YPd8Ag2 [C2/m] | r²SCAN | EFG V_zz (Y): 0.96 ×10²¹ V/m² | Y-site field-gradient asymmetry parameter: 0.42 | EFG V_zz (Ag): -0.87 ×10²¹ V/m² | Ag-site field-gradient asymmetry parameter: 0.32
RaZnPH [P3m1] | r²SCAN | EFG V_zz (P): -5.33 ×10²¹ V/m² | P-site field-gradient asymmetry parameter: 0.00 | EFG V_zz (H): 0.34 ×10²¹ V/m² | H-site field-gradient asymmetry parameter: 0.00 | magnitude of the H quadrupole coupling constant: 0.024 MHz | maximum hydrogen nuclear quadrupole resonance (NQR) frequency: 0.018 MHz
Ti2NbGe6 [C222] | r²SCAN | EFG V_zz (Ti): 0.79 ×10²¹ V/m² | Ti-site field-gradient asymmetry parameter: 0.71 | magnitude of the Ti quadrupole coupling constant: 4.74 MHz | maximum titanium nuclear quadrupole resonance (NQR) frequency: 0.961 MHz | EFG V_zz (Nb): -1.27 ×10²¹ V/m² | Nb-site field-gradient asymmetry parameter: 0.11
Rb2Sr2(CO3)3 [I213] | r²SCAN | EFG V_zz (Rb): -1.68 ×10²¹ V/m² | Rb-site field-gradient asymmetry parameter: 0.00 | magnitude of the Rb quadrupole coupling constant: 5.43 MHz | maximum rubidium nuclear quadrupole resonance (NQR) frequency: 2.71 MHz | EFG V_zz (Sr): 5.86 ×10²¹ V/m² | Sr-site field-gradient asymmetry parameter: 0.00
LaScMg2Ag4 [R-3m] | r²SCAN | EFG V_zz (La): -2.87 ×10²¹ V/m² | La-site field-gradient asymmetry parameter: 0.00 | magnitude of the La quadrupole coupling constant: 14.3 MHz | maximum lanthanum nuclear quadrupole resonance (NQR) frequency: 3.07 MHz | EFG V_zz (Sc): -0.58 ×10²¹ V/m² | Sc-site field-gradient asymmetry parameter: 0.00
Zr4AlAs [P4/mcc] | r²SCAN | EFG V_zz (Zr): 4.36 ×10²¹ V/m² | Zr-site field-gradient asymmetry parameter: 0.22 | magnitude of the Zr quadrupole coupling constant: 18.5 MHz | maximum zirconium nuclear quadrupole resonance (NQR) frequency: 5.51 MHz | EFG V_zz (Al): 1.27 ×10²¹ V/m² | Al-site field-gradient asymmetry parameter: 0.00
Sr2Pt3CuGe4 [P-4m2] | r²SCAN | EFG V_zz (Sr): 1.65 ×10²¹ V/m² | Sr-site field-gradient asymmetry parameter: 0.75 | magnitude of the Sr quadrupole coupling constant: 12.2 MHz | maximum strontium nuclear quadrupole resonance (NQR) frequency: 1.93 MHz | EFG V_zz (Cu): 1.22 ×10²¹ V/m² | Cu-site field-gradient asymmetry parameter: 0.00
BaCaGe3 [Cmcm] | r²SCAN | EFG V_zz (Ba): -3.05 ×10²¹ V/m² | Ba-site field-gradient asymmetry parameter: 0.02 | magnitude of the Ba quadrupole coupling constant: 17.4 MHz | maximum barium nuclear quadrupole resonance (NQR) frequency: 8.70 MHz | EFG V_zz (Ca): 0.15 ×10²¹ V/m² | Ca-site field-gradient asymmetry parameter: 0.20
Na2Mg(SO4)2·16H2O [P-1] | r²SCAN+rVV10 | EFG V_zz (Na): -0.42 ×10²¹ V/m² | Na-site field-gradient asymmetry parameter: 0.78 | magnitude of the Na quadrupole coupling constant: 1.05 MHz | maximum sodium nuclear quadrupole resonance (NQR) frequency: 0.577 MHz | EFG V_zz (Mg): 0.81 ×10²¹ V/m² | Mg-site field-gradient asymmetry parameter: 0.13
K2Mg5Pb3 [I4/mmm] | r²SCAN | EFG V_zz (K): 0.24 ×10²¹ V/m² | K-site field-gradient asymmetry parameter: 0.00 | magnitude of the K quadrupole coupling constant: 0.345 MHz | maximum potassium nuclear quadrupole resonance (NQR) frequency: 0.172 MHz
NbIr4Zn3 [P4/mmm] | r²SCAN | EFG V_zz (Nb): -0.62 ×10²¹ V/m² | Nb-site field-gradient asymmetry parameter: 0.00 | magnitude of the Nb quadrupole coupling constant: 4.83 MHz | maximum niobium nuclear quadrupole resonance (NQR) frequency: 0.806 MHz
Rh2Be7 [Cmcm] | r²SCAN | EFG V_zz (Rh): 3.15 ×10²¹ V/m² | Rh-site field-gradient asymmetry parameter: 0.38